DFT results

Within r2SCAN+rVV10, the (001) surface of orthorhombic perovskite HoGaO3 is found to have a specific surface energy of 1.87 J/m².